Calculated properties

H-terminated Ge(110) with one H per top-layer Ge atom, etch step (*Ge)(*GeH)GeH2 + H(g) → (*GeH)GeH3 + *Ge• (H• breaking the Ge-Ge back bond; once the site has reacted with 1 H2), surface unit cell of 1.36 nm² by r2SCAN+rVV10 → zero-point correction to the reaction energy (from the separated reactants to the product) 0.20 eV
H-terminated Ge(001)-(2×1) except at the reaction site, reaction I* + H* → HI(g) (recombinative desorption) at neighbouring atoms of two dimers in one row (Ge-I and Sn-H), surface cell area 2.56 nm² by r2SCAN+rVV10 → zero-point correction to the reaction energy (to the separated products) -0.06 eV
OH-terminated α-cristobalite SiO2(101), 4.9 single SiOH/nm², reaction O-GaEt2* → O-Ga(CH2CH2)* + C2H6 (hydrogen transfer between ligands; following O-H* + GaEt3 → O-GaEt2* + C2H6; the grafted Ga is bonded to one O and one OH of the surface), surface cell area 1.63 nm² by r2SCAN+rVV10 → zero-point correction to the reaction energy (to the separated products) -0.10 eV
Si(100)-(2×1), with one F on each dimer atom, etch step (*Ge)2(*SiF)SiF + F(g) → (*Ge)(*SiF)SiF2 + *Ge• (F• breaking the Si-Ge back bond, from the Si side; Ge in place of two of the site's Si neighbours), 1.18 nm² cell by r2SCAN+rVV10 (remark: its electronic state is in doubt) → zero-point correction to the reaction energy (from the separated reactants to the product) 0.06 eV
amorphous MgAl2O4, reaction Mg-O + HF → Mg-F + H-O of one molecule with one Mg-O bond, at one 2.09 Å bond picked as typical, with the attacked Mg bonded to 4 O, and the leaving O to 2 Al and 2 Mg at angles of 84°, 102° and 129° to the bond by r2SCAN+rVV10 (remark: a learned potential made the glass; other bonds change too; the molecule falls apart with no barrier) → zero-point correction to the reaction energy (from the free gas and the empty glass) 0.13 eV
hydroxylated wurtzite ZnO(0001), with 5.6 bridging OH per nm², reaction OH* + H2O2 → OOH* + H2O (surface group's replacement), 1.08 nm² cell by r2SCAN+rVV10 (remark: the polar slab has an unscreened field; the product isn't quite the equation's) → zero-point correction to the reaction energy (from the separated reactants to the separated products) -0.03 eV
bare In0.5Ga0.5As(110), etch step *InF + HF(g) → *InF-F + H (on 1 As) (HF splitting its H-F bond; once the site has reacted with 1 HF), 1.46 nm² cell by r2SCAN+rVV10 (remark: other bonds change too; the alloy is an ordered stand-in; the product isn't quite the equation's) → zero-point correction to the reaction energy (from the separated reactants to the product) -0.01 eV
otherwise H-covered diamond(001)-2×1, reaction SiH2(g) → SiH2* (addition to dangling bonds; one Si atom bonds to the bare site) at a bare C atom, H on an adjacent C, 1.01 nm² surface cell by r2SCAN+rVV10 (remark: a structure isn't fully relaxed) → zero-point correction to the reaction energy (from the separated reactants to the product) 0.15 eV